compound	system	functional	remark	total electron ionization cross section at 70 eV [Å²]	total electron ionization cross section at 100 eV [Å²]	total electron ionization cross section at 200 eV [Å²]	total electron ionization cross section at 500 eV [Å²]	total electron ionization cross section at 1000 eV [Å²]
gaseous Hf(NHtBu)(OMe)3	name: (tert-butylamido)trimethoxohafnium	binary-encounter-Bethe (BEB) theory on G0W0 levels//ωB97X-D3(BJ)	not checked against measurements	34.0	33.4	26.9	15.9	9.70
gaseous CH3CO	name: acetyl radical	binary-encounter-Bethe (BEB) theory on G0W0 levels//ωB97X-D3(BJ)	not checked against measurements	6.12	6.14	5.07	3.07	1.89
gaseous Se(SH)2	name: bis(sulfanyl)selenium	binary-encounter-Bethe (BEB) theory on G0W0 levels//ωB97X-D3(BJ)	not checked against measurements	13.0	12.0	8.84	4.89	2.89
gaseous Al(NCO)2	name: bis(isocyanato)aluminium	binary-encounter-Bethe (BEB) theory on G0W0 levels//ωB97X-D3(BJ)	not checked against measurements	11.7	11.8	9.76	5.94	3.66
gaseous AlCl(AsH3)	name: (arsine)chloroaluminium	binary-encounter-Bethe (BEB) theory on G0W0 levels//ωB97X-D3(BJ)	not checked against measurements	12.8	11.7	8.48	4.64	2.73
gaseous GeMe(CF3)	name: methyl(trifluoromethyl)germanium	binary-encounter-Bethe (BEB) theory on G0W0 levels//ωB97X-D3(BJ)	not checked against measurements	11.1	11.3	9.60	5.98	3.71
gaseous GeBr2	name: dibromogermylene	binary-encounter-Bethe (BEB) theory on G0W0 levels//ωB97X-D3(BJ)	not checked against measurements	12.4	11.4	8.30	4.56	2.69
gaseous Mo(O2CH)2	name: bis(formato)molybdenum	binary-encounter-Bethe (BEB) theory on G0W0 levels//ωB97X-D3(BJ)	not checked against measurements	15.4	15.6	13.1	8.12	5.03
gaseous Ge(CF3)	name: (trifluoromethyl)germanium	binary-encounter-Bethe (BEB) theory on G0W0 levels//ωB97X-D3(BJ)	not checked against measurements	8.35	8.49	7.27	4.59	2.87
gaseous VH3	name: vanadium trihydride	binary-encounter-Bethe (BEB) theory on G0W0 levels//ωB97X-D3(BJ)	not checked against measurements	5.75	5.55	4.45	2.67	1.64
gaseous PHMe2	name: dimethylphosphine	binary-encounter-Bethe (BEB) theory on G0W0 levels//ωB97X-D3(BJ)	not checked against measurements	10.8	10.2	7.77	4.41	2.64
gaseous BBr3(NHMe2)	name: tribromo(dimethylamine)boron	binary-encounter-Bethe (BEB) theory on G0W0 levels//ωB97X-D3(BJ)	not checked against measurements	23.7	22.4	17.0	9.63	5.76